DFT results

Compound, Case, Theory, Remark, Result
La-for-Hf substitution in a monoclinic HfO2(010) stack with TiN(001) electrodes on both sides and 3.7 extra O per nm², "interface 1, 2.8 Å from the electrode's outer plane, site bound to 6 O, 9.4×10¹³ /cm²", HSE06, one site in one model; a hybrid's energy for a metal is a doubtful reference; not checked against measurements, "formation energy at the electrode Fermi level, referenced to dhcp La and hcp Hf 0.26 eV"
carbon on oxygen's site in a stack of monoclinic ZrO2(010) sandwiched between TiN(001) electrodes, "3.1 Å from the electrode's outer plane at interface 1, in the monoclinic ZrO2, at a site bonded to 1 Ti + 2 Zr, 9.2×10¹³ per cm²", r2SCAN, one site in one model; the defect moves or rebonds away from this site; includes a wider rearrangement of the stack; not checked against measurements, "energy of formation with respect to graphite and isolated O2 molecules, with the Fermi level set by the electrode 5.84 eV"